r2SCAN gives Co3Hf2Sc (P-3m1) a states at Fermi level with spin-orbit coupling of 0.40 per eV per atom and a cohesive energy with spin-orbit coupling of 5.39 eV/atom.
r2SCAN predicts that In2Pd3Sb (Cmcm) has a resistivity times mean free path along worst axis of 15.8 ×10⁻¹⁶ Ω m².
r2SCAN predicts that Ag2PdLa3 (Cmmm) has a permittivity at 633 nm (ε1) of 0.89 and a permittivity at 633 nm (ε2) of 11.
r2SCAN predicts that AlZnAg2 (P4/mmm) has a unscreened plasma energy of free electrons of 7.98 eV, a lowest plasmon of 11.95 eV, a plasmonic quality −ε1/ε2 at 633 nm of 0.35, a sunlight absorbed by an opaque piece of 28 %, a daylight through a 10 nm film of 17 % and a width of hyperbolic range of 0.00 eV.
r2SCAN gives Ta6PtGa (Pm-3) an elastic constant (C11) of 404 GPa, an elastic constant (C12) of 125 GPa and an elastic constant (C44) of 80.0 GPa.
r2SCAN gives SnBa (Cmcm) an interband ε2 (3 eV) of 14 and an interband ε2 (5 eV) of 5.2.
r2SCAN predicts that Sc6Ge2BiSe3 (C2/m) has an interband ε2 (3 eV) of 11 and an interband ε2 (5 eV) of 8.3.
r2SCAN gives ScTiFe4 (F-43m) a magnetisation of 0.95 T and a spin polarisation at Fermi level of -24 %.
r2SCAN with spin–orbit coupling gives BaCa2As2O8 (R-3) a valence spin splitting of 0.00 meV, a valence spin splitting coefficient α of 0.00 eV Å, a conduction spin splitting of 0.00 meV and a conduction spin splitting coefficient α of 0.00 eV Å.
r2SCAN predicts that Rb2CaP4O12 (I-4) has an electron density of states mass of 0.53 m_e, an effective density of conduction states at 300 K of 9.7e+18 per cm³, a distance to the next conduction band of 1.46 eV, a hole mass of 19 m_e, a hole density of states mass of 16 m_e and an effective density of valence states at 300 K of 1.7e+21 per cm³.
r2SCAN+rVV10 predicts that C14H10ClNO2 (Cc) has a theoretical band gap of 3.01 eV.
r2SCAN+rVV10 predicts that TlGeIBr2 (Cm) has a mean electron effective mass of 0.19 m_e.
r2SCAN gives Sr3BO5 (I4/mcm) a mean Bader charge (Sr) of 1.59 e, a mean Bader charge (B) of 2.41 e and a mean Bader charge (O) of -1.44 e.
r2SCAN predicts that TiZnAs2O6 (Pm) has an electron mass (at 10° from a) of 2.4 m_e, an electron mass (along b) of 3.8 m_e and an electron mass (at 10° from the normal to the ab plane) of 5.1 m_e.
r2SCAN predicts that La3FeSn3 (C2/m) has a formation energy of -0.68 eV/atom.
r2SCAN gives Al7Ni2Ca3 (R-3m) an interband ε2 (3 eV) of 15 and an interband ε2 (5 eV) of 6.2.